At the vdW-DF-C09 level, orthorhombic SnPbGe5Se5Te2 (Imm2, #44) (remark: doubtful: it includes the strain energy of another functional's geometry) shows an energy of mixing from Sn2Ge5Se5Te2 and Pb2Ge5Se5Te2 in the Imm2 structure of 1.766 meV/atom.